First-principles data

DFT-LDA run on rhombohedral Mn₃FeSi₄ (space group R3), sheared by +1.5% between the [0001] and [112̄0] axes finished: calculated energy band gap = 0.0 eV
DFT (PBEsol) run on C3Si3N8 (space group Pm) finished: calculated energy band gap = 2.2 eV
hybrid DFT (HSE06) run on trigonal ordered In₀.₅Al₀.₅N (space group P3m1), ordered, space group P3m1, 25% unlike pairs finished: calculated energy band gap = 1.6 eV [measured: In0.5Al0.5N (alloy, wurtzite, P63mc): optical gap 2.56 eV (film, sputtered on sapphire, degenerate n-type 10^20-10^21 cm-3, Burstein-Moss shifted)]
optB88-vdW run on monoclinic B₄N₃P (space group Cm), +1.5% (001) biaxial strain, out-of-plane dimension fixed finished: calculated energy band gap = 1.7 eV
DFT (PBEsol) run on Zr4MoN5 (space group R-3m), on the lattice of Ti4MoN5 finished: calculated energy band gap = 0.0 eV
PBEsol+D3(BJ) run on trigonal ordered Ga₀.₃₇₅Al₀.₆₂₅As (space group P3m1), ordered, space group P3m1, 25% unlike pairs finished: calculated energy band gap = 1.0 eV
PBE+D3(BJ) run on rhombohedral Mg₂PBr (space group R3m), in the Mg₂AsBr lattice finished: calculated energy band gap = 0.4 eV
DFT-LDA run on orthorhombic Al₃B₃N₅As (space group Amm2) finished: calculated energy band gap = 1.0 eV
DFT (PBE) run on FePt2Ni9 (space group P4/mmm), -2% uniaxial strain along [001] finished: calculated energy band gap = 0.0 eV
r2SCAN+SOC run on Sc2GaAlN4 (space group P4/mmm) finished: calculated energy band gap = 0.8 eV
DFT (PBE) run on orthorhombic RbGa₃C₅ (space group Amm2) finished: calculated energy band gap = 0.0 eV
revPBE+D3 run on monoclinic PbSi₂N₄ (space group Pm), external pressure of 10 GPa finished: calculated energy band gap = 0.9 eV
B3LYP run on rock-salt strontia (space group Fm3̄m), external pressure of 20 GPa finished: calculated energy band gap = 5.1 eV [measured: SrO (Fm-3m) at ambient pressure: band gap 5.77 eV]
DFT-LDA run on MgSnSi2O7 (space group C2) finished: calculated energy band gap = 3.1 eV
LAK run on InGaSTe (space group Fmmm) finished: calculated energy band gap = 0.4 eV
mBJ run on trigonal ZrSnS₂Se₂ (space group P3m1), uniaxial [11̄00] strain of +2% finished: calculated energy band gap = 1.0 eV